First-principles data

DFT-r2SCAN gives antipolar orthorhombic HfO₂ (Pbca) with 3.12% N substitution on the anion sublattice and 1.56% compensating vacancies on the O sublattice (clamping: polar-phase (111) plane at 0% biaxial strain, orientation: lowest in energy for this phase, cell: Hf₃₂O₆₁N₂) (remark: not checked against measurements) a shortest pseudocubic lattice parameter of 5.014 angstrom, a pseudocubic lattice parameter bpc, with apc ≤ bpc ≤ cpc of 5.089 angstrom and a long-axis lattice parameter of the pseudocubic cell of 5.230 angstrom. harmonic transition-state theory on rev-vdW-DF2 gives the elementary step SiH₄(ads) → SiH₃(ads) + H(ads) on CsCl-structured RuSi(110) terminated by both Ru and Si, at a trimethylenemethane precoverage of 2.1 nm⁻² (0.97 nm² cell, tmm: trimethylenemethane) (remark: this method missed its lab check on clean surfaces' barriers) a log10 of the backward rate constant in site⁻¹ s⁻¹ at 300 °C and unit coverages of 9.1 and a log10 of the reactive sticking coefficient at 300 °C, neglecting site blocking by the layer of 0.0. LC-ωPBE-D3(BJ)/SMD//B3LYP-D4 predicts that the aqueous cleavage of the Si-N bond of Si(NH2)2(OH)-NHSiH3 (a cluster model of silicon nitride) by water (4 further explicit waters, in pure water, associative path) (remark: this method missed its lab check; in ωB97M-V/SMD it lies below a neighboring minimum, so is no barrier from that side) has a TS4 Gibbs energy ΔG referenced to the separate reactants at 25 °C (transfer of hydrogen) of 21.4 kJ/mol. DFT-r2SCAN gives a freestanding 0.99-nm-diameter nanowire oriented along the [110] direction of Os₂Al₃ in #139 (wire stoichiometry Al₁₅Os₁₀, 25 atoms in the 1D unit cell) (remark: this method missed its lab check on elements' work functions; partly reconstructed from the ideal cut; magnetic here, unlike the bulk, perhaps spuriously) a work function Φ of 4.39 eV. DFT-r2SCAN gives a Ga atom (bonded to 5 O; 2.48 Å from the defect) at interstitial H (charge +1; as a hydroxyl; nearest metals Ga at 2.5 Å, In at 2.7 Å, Ga at 2.9 Å, In at 3.1 Å and Zn at 3.1 Å) in non-crystalline InGaZnO₄ formed by cooling at 3 kelvin per picosecond (remark: such values missed their lab check; a learned potential made the glass) a NQCC C_Q for Ga-71 of 11.1 MHz and a ηQ of 0.46. r2SCAN on r2SCAN+rVV10 geometries predicts that a C atom (bonded to H and 2 C, and to 2 Ru of the surface) of intact adsorbed Mo(C6H6)2 on clean (0001) surface of ruthenium (coverage 0.99 × 10¹⁴ cm⁻²) (remark: partly dissociated, with a bond stretched by over 18%; at best metastable, as a reacted form is lower) has a ground-state partial charge on C from Bader analysis of -0.18 e, a final-state Bader charge of C, including the core-hole charge of -1.16 e and an adsorbate's uptake of Bader electrons in response to core ionisation (overstates the charge transfer) of 0.90. rev-vdW-DF2 gives CC(O)CO* → CCO* + CO* on Ir(100) (remark: this method missed its lab check) a barrier height from the adsorbed reactant to the transition state of 0.15 eV. LAK on r2SCAN geometries predicts that an O atom (bonded to 1 In and 3 Zn; 3.53 Å from the defect) at an O vacancy (charge +2; the missing O was bonded to 2 In and 2 Zn; nearest metals In at 2.2 Å, Zn at 2.3 Å, Zn at 2.5 Å, In at 2.7 Å and Zn at 2.9 Å) in amorphous In-Zn oxide (In:Zn = 1:1) (remark: such values missed their lab check; a learned potential made the glass; includes a lasting rearrangement of the glass) has a ¹⁷O C_Q of -2.56 MHz. r2SCAN+rVV10 gives a Sb atom (in H2Sb; bonded to 2 H, and to 3 Cu of the surface) of reacted SbH3 (split into H2Sb (on Cu) and H (on Cu)) on bare Cu(111) (coverage 1.14 per nm²) (remark: other products may be lower) a shortest Sb–H bond length of 1.84 angstrom, a largest bond length d(Sb–H) of 1.87 angstrom, a closest Sb–Cu contact distance to the surface of 2.55 angstrom, a max. Sb-Cu bond length (adsorbate-substrate) of 2.71 angstrom and a z − z(top heavy atom of the adsorbate-free surface) of 2.2 angstrom. DFT-r2SCAN gives Ga on Ta's site in Ta2N in P-31m (rich limits set by the pure elements or spontaneous vacancies, ignoring other compounds) (remark: not checked against measurements) a heat of solution of bulk gallium at the Ta-rich limit of 2.51 eV and a heat of solution of bulk gallium at the N-rich limit of 0.97 eV. DFT-r2SCAN predicts that an O atom (bonded to 3 In; 3.34 Å from the defect) at an O vacancy holding one H (charge +1; as H on metal; the missing O was bonded to 2 In and 2 Zn; nearest metals Zn at 1.7 Å, Zn at 1.8 Å, In at 2.5 Å, In at 2.7 Å and Zn at 3.6 Å) in amorphous phase of In-Ga-Zn-O with 3:1:1 cation stoichiometry (remark: such values missed their lab check; a learned potential made the glass) has a ¹⁷O C_Q of 6.21 MHz and a ηQ of 0.17. DD-PBE0 on r2SCAN geometries gives calcium interstitial in amorphous In₂O₃ (q = +2, midgap Fermi level, mean over the most stable site in each supercell) (remark: not checked against measurements; a learned potential made the glass) an E_sol (ref. free Ca atom) of -7.76 eV. DFT-r2SCAN gives an O atom (bonded to 3 Ga; 3.17 Å from the defect) at an O vacancy (charge +2; the missing O was bonded to 4 Ga; nearest metals Ga at 2.0 Å, Ga at 2.1 Å, Ga at 2.5 Å, Ga at 2.7 Å and Ga at 3.1 Å) in amorphous Ga2O3 (remark: such values missed their lab check; a learned potential made the glass) a ¹⁷O C_Q of 5.22 MHz and a ηQ of 0.61. RPBE ΔSCF on r2SCAN+rVV10 geometries gives a surface Ta atom (bonded to 10 Ta, and to Si of the adsorbate; level with the adsorbate-free surface's top heavy atom) beside reacted SiH3(NiPr2) (split into C6H14NSi (on Ta) and 3 × H (on Ta)) on bare Ta(110) (coverage 0.81 per nm²) (remark: its lab check passed, but had no case like this; other products may be lower) a BE(Ta 4f7/2) relative to the Fermi edge with single-line experimental calibration of 21.66 eV and a Ta 4f7/2 core-level shift with respect to the substrate line of 0.10 eV. rev-vdW-DF2 predicts that the band of the antisymmetric C-H stretch of CH3 bonded to N (the higher in wavenumber of 2 such; 9 modes per cell) at the reacting site after the step HfCp(NMe2)3 → Hf(C5H5)(NMe2)2* + NMe2* on clean silicon (100) surface with p(2×2) dimer buckling (simulation cell of 1.2 nm²) (remark: the product may have lower forms) has an intensity-weighted band center in the harmonic approximation of 2963 cm^-1. LC-ωPBE-D3(BJ)/SMD//B3LYP-D4 predicts that H₃PO₄ + Ge(OH)(GeH₃)₂(OGeH₃) → P(O)(OH)₂(OGe(OH)(GeH₃)₂) + GeH₃(OH) in water (1 M undissociated species in pure water, implicit solvent only) (remark: checked against only a few measurements) has a ΔrG(25 °C) of -18.0 kJ/mol. r2SCAN+rVV10 predicts that the etch step (*N)SiF3 + H(g) → *NH + SiF3(g) (H• breaking the last Si-N back bond, from the N side; once the site has reacted with 2 HF) on β-Si3N4(0001) with 6.0 F and 6.0 NH per nm² (1.50 nm² cell) has a change in supercell dipole along the outward surface normal, from the pre-reaction surface to the post-reaction surface free of gaseous products of 0.26 e Å. r2SCAN+rVV10 on rev-vdW-DF2 geometries gives an ordered monolayer of the phosphonic acid C12H27O3P (R-PO(OH)2 → RPO3H* + H*, R = dodecyl, H* on a surface anion) on unfunctionalized MgO(100) (remark: not checked against measurements; a small difference, which magnifies errors; at one density or more, protons moved, so the layer isn't quite the equation's product; at one density or more, the molecules pull a cation off the surface, and may etch it) a reaction energy per additional molecule as coverage goes from 3.79 to 4.55 nm⁻² (negative if favourable) of -5.8 eV. r2SCAN on HSE06 geometries predicts that nitrogen replacing oxygen neighboring zirconium replacing hafnium in monoclinic hafnium dioxide (charge 0, spin 1/2, on the O site with 3 Hf at a mean 2.08 Å, about C1 symmetry, nucleus: O with 1 Zr at 2.04 Å and 2 Hf at 2.05 to 2.15 Å, 2.79 Å from the atom with the most spin) (remark: this charge is never the stable one; the sign means little, as η is near 1) has a ¹⁷O NQCC of 0.72 MHz. DFT-r2SCAN gives a Zn atom (bonded to 4 O at 1.91 to 2.18 Å) in Ga-Zn-O in the amorphous phase (Ga:Zn at. ratio 2:1) (melt-quench model no. 6, without defects) (remark: such values missed their lab check; a learned potential made the glass) a zinc-67 quadrupolar coupling C_Q of 50.5 MHz and a ηQ of 0.37. r2SCAN+rVV10 predicts that the reaction Si-N + H2S → Si-SH + H-N of one molecule with one Si-N bond in Si₂N₂O glass (one typical site, r(Si–N) = 1.73 Å, CN of attacked Si = 1 O + 3 N, CN of leaving N = 3 Si, θ(Si–N–Si) = 108°, 111° from the reacting bond) (remark: a learned potential made the glass; the attacked bond doesn't fully break) has a change in zero-point energy from the isolated gas molecule and empty glass to the transition state of 0.05 eV and a ZPE correction to ΔE_rxn (relative to the separated gas molecule and glass) of 0.18 eV. PBEsol on r2SCAN geometries gives Ge migration by the vacancy mechanism in Nb4N3 in I4/mmm (on Nb's site, paired with a vacancy of Nb, rich limits set by the pure elements or spontaneous vacancies, ignoring other compounds) (remark: the same calculation in r2SCAN missed its lab check; diffusion in real samples may be far faster) a Nb-rich activation energy for diffusion via equilibrium vacancies of 5.28 eV and a N-rich activation energy for diffusion via equilibrium vacancies of 3.25 eV. DFT-HSE06 gives an iron interstitial in 2H-molybdenum(IV) selenide (remark: a lower state may be missing; a charge may not be stable; this method missed its lab check) a lowest thermodynamically stable charge state of -1 e. DFT-r2SCAN gives an O atom (bonded to 4 In; 2.54 Å from the defect) at an O vacancy (charge +2; the missing O was bonded to 3 In and 1 Zn; nearest metals In at 2.2 Å, Zn at 2.2 Å, In at 2.5 Å, In at 2.5 Å and Zn at 3.2 Å) in amorphous In-Zn oxide (In:Zn = 1:2) (remark: not checked against measurements; a learned potential made the glass; includes a lasting rearrangement of the glass; without the cell's charged background, about 0.2 eV higher per unit of positive charge; with the core hole its sign may differ) an O 1s binding energy shift in the initial-state approximation, relative to the O mean in the pristine film of 0.36 eV and a defect-induced initial-state shift in the O 1s binding energy of the same atom of 0.41 eV. r2SCAN ΔSCF on r2SCAN+rVV10 geometries gives a C atom (bonded to 3 H, and to Al of the surface) of intact adsorbed GaMe3 on clean amorphous Al₂O₃ surface (coverage 0.90 × 10¹⁴ cm⁻²) (remark: its lab check passed, but had no case like this; one small patch, and a learned potential made the glass; partly dissociated, with a bond stretched by over 18%; at best metastable, as a reacted form is lower) an EB(C 1s) (adsorbate-free surface E_vac = 0, calibrated to one experimental line) of 289.69 eV. DFT-r2SCAN predicts that an O atom (bonded to 1 Ga and 2 Zn at 1.82 to 1.96 Å) in amorphous phase of In-Ga-Zn-O with 1:2:1 cation stoichiometry (melt-quench model no. 6, without defects) (remark: such values missed their lab check; a learned potential made the glass) has a ¹⁷O C_Q of 4.50 MHz and a ηQ of 0.78. DFT-r2SCAN predicts that an In atom (bonded to 6 O; 3.34 Å from the defect) at an O vacancy with one H 3.4 Å away (charge -1; as H on metal; the missing O was bonded to 3 In and 1 Zn; the metals nearest to the vacant site are In at 1.7 Å, Zn at 2.0 Å, Zn at 2.2 Å, Zn at 2.7 Å and Zn at 3.0 Å) in In-Zn-O in the amorphous phase (In:Zn at. ratio 1:3) (remark: not checked against measurements; a learned potential made the glass; it may ionize in a larger cell; metals trap two of the electrons, and in HSE06 such forms are almost never as stable as charge +1; without the cell's charged background, about 0.2 eV higher per unit of positive charge; with the core hole its sign may differ) has an In 1s binding energy shift in the initial-state approximation, relative to the In mean in the pristine film of -0.25 eV and a defect-induced initial-state shift in the In 1s binding energy of the same atom of -0.31 eV. HSE06 on r2SCAN geometries predicts that interstitial C at the threading mixed (a+c) dislocation in aluminium nitride in #186 (1/3⟨11-23⟩ dislocation on (1-100), line parallel to [0001], energetically preferred core among those found, defect–defect distance along the line 10.0 Å) (remark: not checked against measurements) has an ε(+1/0) − E_VBM in the bulk of 2.80 eV, an ε(0/-1) − E_VBM in the bulk of 3.63 eV and an ε(-1/-2) − E_VBM in the bulk of 4.20 eV. dielectric-dependent r2SCAN hybrid on r2SCAN geometries gives interstitial Zn at the As core of the 90° Shockley partial in AlAs in F-43m (Burgers vector 1/6⟨112⟩, line along ⟨110⟩, glide plane (111), core structure: glide set, with the double-period reconstruction, one defect per 16.1 Å of line) (remark: the same calculation in r2SCAN missed its lab check in Si; the core shifts or is rebuilt, so it depends on the defects' spacing; includes the potential of a charged line, which depends on the cell) an Eb to the dislocation (Eb > 0 attractive), EF at midgap, q_core = -2, q_bulk = +2 of 2.26 eV. RPBE gives an isolated Ir atom adsorbed at the B-type ledge of Al(111) (triangular microfacet geometry) (remark: the same calculation in r2SCAN+rVV10 missed its lab check on metal adatoms; the adatom is metastable, as it's lower once it enters or rearranges the surface) an adsorption energy of the adatom attached to the step from the lower terrace, free-atom reference (negative = bound) of -7.549 eV. ωB97X-D3(BJ) (ωB97X-V for some structures) predicts that the post-reaction complex of the ligand exchange WO(CH₃)F₃ + Al(CH₃)₃ → WO(CH₃)₂F₂ + Al(CH₃)₂F in the gas phase (spin singlet) has an entropy minus the summed entropies of the isolated reactants, all at 1 bar and 298 K of -197.3 J/(mol K). r2SCAN + one-dimensional multiphonon theory with HSE06 coupling predicts that tungsten replacing hafnium neighboring a hydrogen interstitial in ordered Hf₀.₅Zr₀.₅O₂ in #7 (total spin moment of 1 μB in the +2 charge state and 2 μB in the +1 charge state, with a metastable structure in the +2 charge state) (remark: the pair isn't bound at some charges; other routes probably dominate; such values missed their lab check badly, and real capture can be far faster) has a direct multiphonon electron capture cross-section at 300 K, charge state +2 of 1.2e-19 cm².